rVV10 run on Ag2MoBr6 (R-3) finished: c13 = 14.22 GPa, c33 = 30.99 GPa, c44 = 8.91 GPa, maximum local spin moment = 1.779 μB, Poisson's ratio (Hill) = 0.329
DFT-HSE06 run on FeSi (Pm-3m), Sn substituting for Si, 1 in 16 finished: DOS within ~0.4 eV of E_F = 0.082 states/eV per atom
EAM (force field) run on Fe2CoPt7Ni4 (P4mm) finished: polycrystalline shear modulus in the Voigt-Reuss-Hill approximation = 58.07 GPa, polycrystalline Young's modulus (Hill) = 159.9 GPa, c11 = 312.7 GPa, c12 = 153.5 GPa, c13 = 197.3 GPa, c33 = 235.5 GPa
MS1 run on HfTa2SnSe8 (P2/m), sheet, 1 layer finished: DOS within ~0.2 eV of E_F = 0.213 states/eV per atom
BLYP run on Co3Si (Cmcm), (110) face, slab thickness = 14.2 Å finished: vacuum work function = 3.8 eV
DFT-r2SCAN run on Nb3Ru (Cmcm), (010) face, slab thickness = 9.0 Å finished: mean nearest-neighbour (NN) spacing = 2.685 Å, z_max − z_min of the slab's atomic positions = 6.848 Å, minimum interatomic distance = 2.579 Å
DFT-r2SCAN run on half-Heusler LiGaSi finished: calculated widest band gap in the vicinity of the Fermi level = 0.321 eV, calculated HOMO-LUMO gap = 0.321 eV
DFT-r2SCAN run on Ni6AuZn5 (P2/m), neutral antisite Au on the Ni sublattice (AuNi) (next to 2 Au, 4 Ni and 6 Zn), 24-site supercell finished: average outward relaxation of the first-neighbor shell around the defect = 0.060 Å, maximum displacement of a host atom from its unrelaxed position = 0.111 Å
AM05 run on TiVO4 (C2/m), (001) surface, 12.3 Å film finished: net magnetic moment μ = 0.2 μ_B/atom
AM05 run on CuInHfO4 (Pmc2_1), neutral Hf vacancy (VHf), 28-site supercell finished: DOS within ~0.4 eV of E_F = 0.364 states/eV per atom
BEEF-vdW run on orthorhombic Cd2SnO4, Al at the Sn position (AlSn), 1 of 4 replaced finished: M_tot per cell = 0.999 μB, maximum local spin moment = 0.153 μB
vdW-DF-C09 run on Ti12Sn3Pb (Imm2) finished: DOS within ~0.4 eV of E_F = 1.177 states/eV per atom